According to r2SCAN+rVV10, monoclinic (P21/c) HfO2 with Y on 12.5% of the cation sites and F on 6.25% of the anion sites (stress-free, one quasi-random Hf28Y4O60F4 cell) (remark: not checked against measurements) has a ⟨ε_∞⟩ of 4.37.
At the ωB97M(2)//PBE0-D3(BJ) level, the gas-phase reaction InHF2 → InHF + F (remark: not checked against measurements) shows a bond dissociation enthalpy at 298 K of 465.5 kJ/mol.
According to r2SCAN+rVV10//rev-vdW-DF2, the reaction AlH(CH3)2* → Al(CH3)2* + H* on Al/Sc-terminated Al3Sc(111) precovered with 16.4 Al per nm² (1.16 nm² cell) (remark: the same calculation in rev-vdW-DF2 missed its lab check on clean surfaces' barriers; the barrier may be too high, as the path starts above the reactants' lowest state; counts from the reactant's rearranged layer) has a transition-state energy relative to the gas-phase reactant of -1.09 eV.
At the PBEsol on rescaled r2SCAN geometries level, H trapped at a vacancy in W [Pm-3n] (the lowest of the inequivalent W sites, H next to 4 W, including the vacancy's formation, H taken from H2 gas) (remark: not checked against measurements) shows an E_sol (no ZPE) of 3.25 eV and a solution energy with zero-point vibrational energy (ZPVE) evaluated at the r2SCAN level of 3.26 eV.
According to r2SCAN on r2SCAN+rVV10 geometries, paired Al_Hf and V_O at the 180° DW on (100) in o-HfO2 (Pca2_1) (with the tetragonal pattern reversed and the polar layers in register, charge +1, defect at (0, 0, 0) and (-0.25, -0.25, 0.25) of the non-polar parent's cell, 3-fold O site, one defect per 51 Å² of wall, wall moving with oxygen crossing the cation plane) (remark: not checked against measurements; the wall slides freely from some places; a well on the path isn't counted; uncorrected for its images' field, which can attract the wall) has a highest overall energy barrier for domain-wall motion past the defect in the easier direction of 0.886 eV and a highest overall energy barrier for domain-wall motion past the defect in the harder direction of 1.080 eV.
According to HSE06, Pt on Al's site in rhombohedral LaAlO3 [R-3c] (remark: this charge state isn't settled) has a distance between Pt and its nearest neighbor O in the -3 charge state of 1.93 Å and a distance of the Pt atom from the lattice site, charge -3 of 1.06 Å.
At the PBEsol level, cleavage on the (0001) plane of Co [P63/mmc] (cut between atomic planes 1.98 Å apart) shows a maximum atomic moment m_max at a rigid cleavage opening of 0.15 Å of 1.67 Bohr magnetons, a maximum atomic moment m_max at a rigid cleavage opening of 0.3 Å of 1.70 Bohr magnetons, a maximum atomic moment m_max at a rigid cleavage opening of 0.45 Å of 1.73 Bohr magnetons, a maximum atomic moment m_max at a rigid cleavage opening of 0.54 Å of 1.74 Bohr magnetons, a maximum atomic moment m_max at a rigid cleavage opening of 0.6 Å of 1.75 Bohr magnetons and a maximum atomic moment m_max at a rigid cleavage opening of 0.8 Å of 1.76 Bohr magnetons.
At the optB88-vdW//r2SCAN+rVV10 level, the reaction C2H7ClNSi* + H* → C2H8ClNSi at a full inhibitor layer of dichlorodimethylsilane (bound by SiMe2Cl2 + H* → SiC2H6Cl* + HCl; 2.6 per nm²) on a-Si3N4 with 4.3 NH2/nm² and 4.3 NH/nm² (surface cell area 1.16 nm²) (remark: r2SCAN+rVV10 missed its lab check on layers' densities and losses; its edge-sharing tetrahedra may be unusually reactive; one patch of a glass that a learned potential made; the slab has a lower form) shows an overall reaction energy to the desorbed, non-interacting products of 3.45 eV.
According to r2SCAN, the Al–O complex, with Al substituting for Si and O sitting off-center in the Ni vacancy, in NiSi (nickel monosilicide) [Pnma] (structure type: MnP, supercell: 96 sites, solute separation: 1.81 Å, site separation: 2.36 Å, shared host neighbors: none, O coordination: 2 Si) has a closest O-Si contact of 1.77 Å and a displacement of O from the ideal lattice site of 1.17 Å.
At the HSE06 on r2SCAN geometries level, an O atom (bonded to 3 Ga at 1.90 to 2.00 Å) in amorphous Ga2O3 (defect-free, quenched sample 1) (remark: such values missed their lab check; a learned potential made the glass) shows a ¹⁷O quadrupolar coupling constant C_Q of 5.78 MHz.
At the r2SCAN+rVV10 level, the reaction O-H* + GaEt3 → O-GaEt2* + C2H6 (first ligand exchange) on hydroxylated rutile SnO2(110) (4.7 terminal OH nm⁻², 4.7 bridging OH nm⁻²) (1.29 nm² supercell) (remark: not checked against measurements; other bonds change too; sensitive to the slab's thickness) shows a reaction energy from separated reactants to separated products of -2.23 eV, a ΔE_rxn from the separated reactants to the adsorbed products, prior to desorption of -2.44 eV and a desorption energy of the volatile product of 0.21 eV.
At the r2SCAN + T-matrix and Boltzmann transport level, Ge replacing C in 3C-silicon carbide (neutral charge state, defect density 1×10²⁰ cm⁻³) (remark: this method missed its lab check; may not be converged in the phonon mesh) shows a lattice thermal conductivity (LTC) at T = 200 K of 317 W/(m·K), a lattice thermal conductivity (LTC) at T = 400 K of 175 W/(m·K) and a lattice thermal conductivity (LTC) at T = 600 K of 124 W/(m·K).
At the PBE0-D3(BJ) level, the gas-phase reaction InMe3(NH2Me) → InMe3 + MeNH2 (remark: this method missed its lab check) shows a bond dissociation enthalpy at 298 K of 69.2 kJ/mol and an entropy change of the reaction at 298 K and 1 bar of 151 J/(mol K).
At the scalar-relativistic ωB97M-V level, an isolated pair of neutral Ag and Hg atoms (lowest electronic state found, head-on collision, by centre-of-mass energy) (remark: not checked against measurements) shows a distance of closest approach r_0 at E = 1000 eV of 0.755 Å and a distance of closest approach r_0 at E = 3000 eV of 0.555 Å.
At the HSE06 level, a substitutional In dopant adjacent to a substitutional In dopant in c-silicon (charge -1, spin 1/2, about D3d symmetry, nucleus: Si with 3 Si at 2.33 to 2.34 Å and 1 In at 2.51 Å, 2.51 Å from the atom with the most spin, mean of 6 alike) (remark: the isotropic part lacks core polarization) shows a smallest-magnitude principal value of the ²⁹Si hyperfine tensor of -1.09 MHz, an intermediate-magnitude principal value of the ²⁹Si hyperfine tensor of -1.71 MHz and a ²⁹Si HF tensor principal value A_ii (largest in magnitude) of -9.96 MHz.
According to r2SCAN, Ni-decorated Σ11 (113)[1-10] STGB of FCC Cu (solute coverage 1.18 atoms/nm²) (remark: this method missed its lab check; the solute's site lies off the boundary plane) has a segregation energy at the most favorable segregation site, referenced to the lowest-energy bulk Cu site (negative means segregation is favorable) of 0.02 eV.
According to HSE06, F replacing O adjacent to an O vacancy in theta-alumina (most stable configuration of each charge state) (remark: not checked against measurements) has a lowest principal value of the defect elastic dipole, q = +1, Fermi energy at the valence-band maximum (expansion positive) of -4.4 eV, a median eigenvalue of P_ij for q = +1 and E_F = E_v (positive = lattice expansion) of -0.8 eV and a P_1 in the +1 charge state for E_F = E_v (elastic dipole principal values ordered P_1 ≥ P_2 ≥ P_3, positive for dilatation of the crystal) of 2.4 eV.
At the rev-vdW-DF2 level, the reaction H2* + Cl* → HCl* + H* on Al-terminated RuAl(100) (remark: not checked against measurements) shows a surface reaction energy ΔE, each adsorbate in its own cell of 1.49 eV.
At the r2SCAN+rVV10//rev-vdW-DF2 level, the reaction CHCHC* → CCHC* + H* on Al-terminated Al3Ti(110) (remark: not checked against measurements) shows a surface reaction energy ΔE, each adsorbate in its own cell of 0.29 eV.
According to HSE06+D3(BJ)//r2SCAN+rVV10, Ag_1 on clean GaN(10-10) (no reaction with the surface) (remark: the same calculation in r2SCAN+rVV10 missed its lab check) has a single-atom adsorption strength relative to the gas-phase atom (higher = more strongly bound) of 1.52 eV.
At the r2SCAN+rVV10 + harmonic transition-state theory on rescaled r2SCAN geometries and vibrations level, migration of the B interstitial in WSi2 (tungsten disilicide) [I4/mmm] (slowest axis, ∥ (001) plane) (remark: not checked against measurements; most of the impurity would be trapped at vacancies, so a measured diffusivity would be lower) shows a log₁₀[D(100 °C)/(m² s⁻¹)] of -39.4, a log₁₀[D(400 °C)/(m² s⁻¹)] of -24.6, a log₁₀[D(800 °C)/(m² s⁻¹)] of -17.7, a diffusion E_a (local Arrhenius slope, 400 °C) of 2.46 eV and a log₁₀ of the diffusivity prefactor in m²/s at 400 °C of -6.2.
According to HSE06-D3(BJ)//r2SCAN+rVV10, the etch step (*NH)2(*O)Si(OH) + HF(g) → (*NH)(*O)SiF(OH) + *NH2 (HF breaking the Si-N back bond) on a-Si2N2O with coverages of 1.7 nm⁻² for NH2, 3.4 nm⁻² for OH and 3.4 nm⁻² for NH (fourfold-coordinated Si, initially 1.62/1.66 Å from its O neighbors and 1.70/1.73 Å from its N neighbors, 1.73 Å bond dissociates, 1.18 nm² simulation cell) (remark: its edge-sharing tetrahedra may be unusually reactive; one patch of a glass that a learned potential made; one site of one small amorphous model; the surface is metastable, as it has a lower form) has a theoretical band gap of the thin slab with adsorbed products, including surface states of 4.87 eV.
According to HSE06 on r2SCAN+rVV10 geometries, a t-Hf0.5Zr0.5O2 (110) slab in vacuum (P42/nmc, 6 cation layers) (indices based on a 3.6 × 3.6 × 5.2 Å unit cell, layered Hf/Zr ordering, 4 adsorbed H2O per face, 26 Å² surface cell) (remark: this method missed its lab check; some molecules are loosely bound and turn easily; sensitive to the arrangement of H; the k-mesh can miss a band edge) has an ionization energy (IE) from the bulk VBM to the mean vacuum level of the two faces of 7.44 eV.
At the r2SCAN+rVV10 level, (Zn, Hf) co-doped layered hexagonal AlN with 4.17% Zn and 4.17% Hf on the cation sites, layers held flat (zero pressure, one Al44Zn2Hf2N48 SQS) (remark: not checked against measurements) shows an a lattice parameter of 3.314 Å and a c lattice parameter of 4.187 Å.